First-principles data

* tetragonal (P42/nmc) Hf0.5Zr0.5O2 with Sr on 3.12% of the cation sites and compensating vacancies on 1.56% of the O sites, clamped to the polar phase's (001) plane at -3% biaxial strain, in its own lowest orientation, one quasi-random Zr16Hf15SrO63 cell: r2SCAN+rVV10 mean atomic charge of Sr from Bader analysis 1.58 e, mean atomic charge of Hf from Bader analysis 2.73 e